formula; case; theory; Pd-Cl distance to the leaving ligand in the reactant [Å]; total Wiberg-Mayer bond order to the leaving ligand; relaxed force constant of the bond that breaks [N/m]; Bader charge on the leaving ligand in the reactant [e]; electronic dissociation energy to unrelaxed fragments [kJ/mol]
gas-phase reaction PdCl2(cod) → PdCl(cod) + Cl; cod: 1,5-cyclooctadiene; PBE0-D3(BJ); 2.278; 0.53; 184; -0.51; 310